| compound | symmetry | system | functional | remark | initial-state B 1s core-level binding-energy shift relative to the perfect crystal, averaged over 2 atoms 1.4 Å from the defect center [eV] | initial-state B 1s core-level binding-energy shift relative to the perfect crystal, averaged over 2 atoms 2.2 Å from the defect center [eV] | initial-state B 1s core-level binding-energy shift relative to the perfect crystal, averaged over 2 atoms 2.5 Å from the defect center [eV] |
|---|---|---|---|---|---|---|---|
| cubic boron nitride (BN) | F$\bar{4}$3m | interstitial nitrogen ($\mathrm{N_{i}}$), charge -1 | DFT-r2SCAN | such values missed their lab check, which had only other elements | -1.75 | -1.73 | -0.53 |